Calculated properties

IrRhCo8 [P3m1] (+1.5% biaxial strain in the (0001) plane, other dimensions held) was studied in PBE, where its average distance from each atom to its closest neighbor equals 2.518 Å, its minimum distance from Ir to its nearest neighbors equals 2.623 Å and its d_max from Ir to its first coordination shell equals 2.633 Å.
Within PBEsol, Ti2BaSrO6 [No. 123] (under biaxial strain of +2% in the (001) plane, other dimensions fixed) is found to have an average distance from each atom to its closest neighbor of 2.141 Å, a minimum distance from Ba to its nearest neighbors of 2.836 Å and a d_max from Ba to its first coordination shell of 2.849 Å.
A two-dimensional (2D) nanosheet of PtTaS4 (in-plane εxx = εyy = +4.5%) was studied in PBE, where its average distance from each atom to its closest neighbor equals 2.460 Å, its thickness between the outermost atoms equals 2.648 Å, its minimum distance from S to its nearest neighbors equals 2.453 Å and its d_max from S to its first coordination shell equals 2.523 Å.
VTi3O8 [No. 65] (under biaxial strain of +2.4% in the (001) plane, other dimensions fixed) was studied in PBEsol, where its average distance from each atom to its closest neighbor equals 1.936 Å, its minimum distance from V to its nearest neighbors equals 1.913 Å and its d_max from V to its first coordination shell equals 2.001 Å.